Computed values

With r2SCAN+rVV10, we obtain for Sc2Te3 in R-3 a mean on-site interatomic force constant (IFC) for Sc of 100 N/m and a mean on-site interatomic force constant (IFC) for Te of 91 N/m.
Calculations on O9P2Ti2 in C2/m with r²SCAN yield a mean on-site interatomic force constant (IFC) for Ti of 363 N/m, a mean on-site interatomic force constant (IFC) for P of 970 N/m and a mean on-site interatomic force constant (IFC) for O of 342 N/m.
Calculations on monoclinic Fe3Se4 in C2/m with r2SCAN+rVV10 yield a mean on-site interatomic force constant (IFC) for Fe of 73 N/m and a mean on-site interatomic force constant (IFC) for Se of 106 N/m.
With r2SCAN+rVV10, we obtain for Ba3Al2S6 in C2/c a mean on-site interatomic force constant (IFC) for Ba of 68 N/m, a mean on-site interatomic force constant (IFC) for Al of 215 N/m and a mean on-site interatomic force constant (IFC) for S of 116 N/m.
Calculations on Ir2O7Y2 in Fd-3m with r²SCAN yield a mean on-site interatomic force constant (IFC) for Y of 191 N/m, a mean on-site interatomic force constant (IFC) for Ir of 584 N/m and a mean on-site interatomic force constant (IFC) for O of 220 N/m.
With r²SCAN, we obtain for HfMn2 in P63/mmc a mean on-site interatomic force constant (IFC) for Hf of 153 N/m and a mean on-site interatomic force constant (IFC) for Mn of 144 N/m.
Calculations on antiperovskite BrLi3O with r²SCAN yield a mean on-site interatomic force constant (IFC) for Li of 52 N/m, a mean on-site interatomic force constant (IFC) for O of 127 N/m and a mean on-site interatomic force constant (IFC) for Br of 59 N/m.
With r²SCAN, we obtain for As2Ga2O7Sr in R32 a mean on-site interatomic force constant (IFC) for Sr of 88 N/m, a mean on-site interatomic force constant (IFC) for Ga of 392 N/m, a mean on-site interatomic force constant (IFC) for As of 412 N/m and a mean on-site interatomic force constant (IFC) for O of 244 N/m.
Calculations on SrCl2·2H2O in C2/c with r2SCAN+rVV10 yield a mean on-site interatomic force constant (IFC) for Sr of 93 N/m, a mean on-site interatomic force constant (IFC) for O of 542 N/m, a mean on-site interatomic force constant (IFC) for H of 259 N/m and a mean on-site interatomic force constant (IFC) for Cl of 54 N/m.
Calculations on HfZrGe2O8 in I-4m2 with r²SCAN yield a mean on-site interatomic force constant (IFC) for Hf of 341 N/m, a mean on-site interatomic force constant (IFC) for Zr of 345 N/m, a mean on-site interatomic force constant (IFC) for Ge of 609 N/m and a mean on-site interatomic force constant (IFC) for O of 276 N/m.
With r²SCAN, we obtain for LaZnF5 in C2/c a mean on-site interatomic force constant (IFC) for La of 232 N/m, a mean on-site interatomic force constant (IFC) for Zn of 178 N/m and a mean on-site interatomic force constant (IFC) for F of 89 N/m.
Calculations on Ag3Er3Ga8 in Immm with r²SCAN yield a mean on-site interatomic force constant (IFC) for Er of 86 N/m, a mean on-site interatomic force constant (IFC) for Ag of 83 N/m and a mean on-site interatomic force constant (IFC) for Ga of 106 N/m.
With r²SCAN, we obtain for CuGe4O12Tb2 in P-1 a mean on-site interatomic force constant (IFC) for Tb of 248 N/m, a mean on-site interatomic force constant (IFC) for Cu of 206 N/m, a mean on-site interatomic force constant (IFC) for Ge of 581 N/m and a mean on-site interatomic force constant (IFC) for O of 268 N/m.
Calculations on SrAl2Ge2 in P-3m1 with r²SCAN yield a mean on-site interatomic force constant (IFC) for Sr of 71 N/m, a mean on-site interatomic force constant (IFC) for Al of 110 N/m and a mean on-site interatomic force constant (IFC) for Ge of 130 N/m.
With r²SCAN, we obtain for CaIr2O6 in P-31m a mean on-site interatomic force constant (IFC) for Ca of 97 N/m, a mean on-site interatomic force constant (IFC) for Ir of 653 N/m and a mean on-site interatomic force constant (IFC) for O of 223 N/m.
With r2SCAN+rVV10, we obtain for MnSe4Sn in P2/m a mean on-site interatomic force constant (IFC) for Mn of 153 N/m, a mean on-site interatomic force constant (IFC) for Sn of 149 N/m and a mean on-site interatomic force constant (IFC) for Se of 103 N/m.